DFT results

Hf2Mn3Ge (P6_3/mmc, #194) / r²SCAN / electrons per atom (filled shells, Ge 4p): 3.4 / band centre from the Fermi level (filled shells, Ge 4p): -3.66 eV
SrLaTcN4 (P21/m) / r²SCAN / electrons per atom (filled shells, La 5d): 1.4 / band centre from the valence band top (filled shells, La 5d): -2.16 eV / electrons per atom (filled shells, La 4f): 0.2 / band centre from the valence band top (filled shells, La 4f): -1.09 eV / electrons per atom (filled shells, Tc 4d): 4.5 / band centre from the valence band top (filled shells, Tc 4d): -3.99 eV
SrY2Se4 (Cmcm, #63) / r2SCAN+rVV10 / electrons per atom (filled shells, Y 4d): 1.8 / electrons per atom (filled shells, Se 4p): 4.9 / band centre from the valence band top (filled shells, Se 4p): -1.91 eV
Nb14AlSn (P4/mmm, #123) / r²SCAN / electrons per atom (filled shells, Nb 4d): 4.2 / band centre from the Fermi level (filled shells, Nb 4d): -1.76 eV / electrons per atom (filled shells, Al 3p): 2.3 / band centre from the Fermi level (filled shells, Al 3p): -2.52 eV / electrons per atom (filled shells, Sn 5s): 1.2 / band centre from the Fermi level (filled shells, Sn 5s): -8.51 eV
YAg7Zn5 (Imm2, #44) / r²SCAN / electrons per atom (filled shells, Y 4d): 2.3 / band centre from the Fermi level (filled shells, Y 4d): -2.29 eV / electrons per atom (filled shells, Ag 4d): 9.8 / band centre from the Fermi level (filled shells, Ag 4d): -5.13 eV / electrons per atom (filled shells, Zn 3d): 10 / band centre from the Fermi level (filled shells, Zn 3d): -7.70 eV
CaYAgS3 (Cmcm, #63) / r²SCAN / electrons per atom (filled shells, Ag 4d): 9.7 / band centre from the valence band top (filled shells, Ag 4d): -4.06 eV / electrons per atom (filled shells, Y 4d): 1.9 / electrons per atom (filled shells, S 3p): 5.0 / band centre from the valence band top (filled shells, S 3p): -2.42 eV
Cu3Al (P6_3/mmc, #194) / r²SCAN / electrons per atom (filled shells, Cu 3d): 9.7 / band centre from the Fermi level (filled shells, Cu 3d): -3.54 eV / electrons per atom (filled shells, Al 3p): 2.8 / band centre from the Fermi level (filled shells, Al 3p): -4.05 eV
C7H12N12O4S (P-1) / r2SCAN+rVV10 / electrons per atom (filled shells, C 2p): 2.5 / band centre from the valence band top (filled shells, C 2p): -5.55 eV / electrons per atom (filled shells, H 1s): 0.5 / band centre from the valence band top (filled shells, H 1s): -6.32 eV / electrons per atom (filled shells, O 2p): 4.7 / band centre from the valence band top (filled shells, O 2p): -3.48 eV
Zn(HF)2(AsF6)2 (P-1, #2) / r2SCAN+rVV10 / electrons per atom (filled shells, Zn 3d): 10 / band centre from the valence band top (filled shells, Zn 3d): -2.46 eV / electrons per atom (filled shells, As 4s): 0.6 / band centre from the valence band top (filled shells, As 4s): -8.61 eV / electrons per atom (filled shells, As 4p): 0.9 / band centre from the valence band top (filled shells, As 4p): -4.66 eV
EuMg2Al2N4 (Cm, #8) / r²SCAN / electrons per atom (filled shells, N 2p): 4.6 / band centre from the valence band top (filled shells, N 2p): -4.51 eV
NaLi2HgF8 (P2/m, #10) / r²SCAN / electrons per atom (filled shells, Hg 5d): 9.2 / band centre from the valence band top (filled shells, Hg 5d): -5.48 eV / electrons per atom (filled shells, F 2p): 5.6 / band centre from the valence band top (filled shells, F 2p): -1.80 eV
MgIn3Bi (P-1, #2) / r2SCAN+rVV10 / electrons per atom (filled shells, In 5s): 1.4 / band centre from the Fermi level (filled shells, In 5s): -4.74 eV / electrons per atom (filled shells, In 5p): 1.9 / band centre from the Fermi level (filled shells, In 5p): -3.44 eV / electrons per atom (filled shells, Bi 6s): 1.8 / band centre from the Fermi level (filled shells, Bi 6s): -10.73 eV
Tl2CaCdF6 (P4/mmm) / r²SCAN / electrons per atom (filled shells, F 2p): 5.7 / band centre from the valence band top (filled shells, F 2p): -1.93 eV
BaCeAgSe2S (Cmcm, #63) / r2SCAN+rVV10 / electrons per atom (filled shells, Ag 4d): 9.7 / band centre from the valence band top (filled shells, Ag 4d): -4.86 eV / electrons per atom (filled shells, Ba 5p): 6.0 / band centre from the valence band top (filled shells, Ba 5p): -13.73 eV / electrons per atom (filled shells, Ce 5d): 1.9 / electrons per atom (filled shells, Ce 4f): 1.3
CuSb(PO4)2 (P2_1/m, #11) / r²SCAN / electrons per atom (filled shells, P 3p): 1.1 / band centre from the valence band top (filled shells, P 3p): -7.03 eV / electrons per atom (filled shells, O 2p): 5.0 / band centre from the valence band top (filled shells, O 2p): -4.94 eV
RbLa(NH2)4 (C2/c, #15) / r²SCAN / electrons per atom (filled shells, Rb 4p): 6.0 / band centre from the valence band top (filled shells, Rb 4p): -10.25 eV / electrons per atom (filled shells, La 5d): 1.2 / band centre from the valence band top (filled shells, La 5d): -2.23 eV / electrons per atom (filled shells, La 4f): 0.2 / band centre from the valence band top (filled shells, La 4f): -1.24 eV
Ca12Bi4PN3 (Im-3m, #229) / r2SCAN+rVV10 / electrons per atom (filled shells, N 2p): 4.9 / band centre from the valence band top (filled shells, N 2p): -2.07 eV
La2EuRhPt2Pb3 (Amm2, #38) / r²SCAN / electrons per atom (filled shells, Pb 6s): 1.5 / band centre from the Fermi level (filled shells, Pb 6s): -8.88 eV / electrons per atom (filled shells, Pb 6p): 2.6 / band centre from the Fermi level (filled shells, Pb 6p): -2.51 eV
NbSiP (I4/mmm, #139) / r²SCAN / electrons per atom (filled shells, Nb 4d): 4.5 / band centre from the Fermi level (filled shells, Nb 4d): -3.23 eV / electrons per atom (filled shells, Si 3p): 2.7 / band centre from the Fermi level (filled shells, Si 3p): -4.89 eV / electrons per atom (filled shells, P 3p): 3.5 / band centre from the Fermi level (filled shells, P 3p): -4.41 eV
Li4PbPtO6 (C2, #5) / r²SCAN / electrons per atom (filled shells, Pb 6s): 1.0 / band centre from the valence band top (filled shells, Pb 6s): -7.30 eV / electrons per atom (filled shells, Pb 6p): 0.9 / band centre from the valence band top (filled shells, Pb 6p): -4.32 eV / electrons per atom (filled shells, Pt 5d): 7.6 / band centre from the valence band top (filled shells, Pt 5d): -3.52 eV
Ba5RhBi2 (Pbam, #55) / r2SCAN+rVV10 / electrons per atom (filled shells, Ba 5p): 6.0 / band centre from the Fermi level (filled shells, Ba 5p): -14.22 eV / electrons per atom (filled shells, Rh 4d): 9.1 / band centre from the Fermi level (filled shells, Rh 4d): -1.88 eV / electrons per atom (filled shells, Bi 6s): 1.8 / band centre from the Fermi level (filled shells, Bi 6s): -10.28 eV
PbZnCl4 (I4_1/amd, #141) / r2SCAN+rVV10 / electrons per atom (filled shells, Pb 6s): 2.0 / band centre from the valence band top (filled shells, Pb 6s): -5.70 eV / electrons per atom (filled shells, Pb 6p): 1.2 / electrons per atom (filled shells, Zn 3d): 10 / band centre from the valence band top (filled shells, Zn 3d): -5.08 eV / electrons per atom (filled shells, Cl 3p): 5.6
Rb2TiMoN4 (I-4) / r²SCAN / electrons per atom (filled shells, Rb 4p): 6.0 / band centre from the valence band top (filled shells, Rb 4p): -11.01 eV / electrons per atom (filled shells, Ti 3d): 2.3 / band centre from the valence band top (filled shells, Ti 3d): -2.62 eV / electrons per atom (filled shells, Mo 4d): 3.8 / band centre from the valence band top (filled shells, Mo 4d): -3.76 eV
MgHfPt2 (Cmcm, #63) / r²SCAN / electrons per atom (filled shells, Hf 5d): 3.0 / band centre from the Fermi level (filled shells, Hf 5d): -3.54 eV / electrons per atom (filled shells, Pt 5d): 9.1 / band centre from the Fermi level (filled shells, Pt 5d): -3.83 eV